| compound | space group | case | method | remark | result |
|---|---|---|---|---|---|
| HfCl4 | P2/c | +2% biaxial strain in the (001) plane | SCAN | - | electron effective mass 2.71 m_0 |
| Ga3AlBSb5 | R3m | - | DFT (PBEsol) | - | Debye temperature from elastic constants 276.6 K |
| La3CuZrS7 | P6_3 | - | DFT (r2SCAN) | - | electron effective mass 0.77 m_0 |
| AgRbSn2O3 | R-3m | - | MACE-MPA-0 (machine-learned potential) | without LO-TO splitting | highest Γ-point phonon frequency 605 cm^-1 |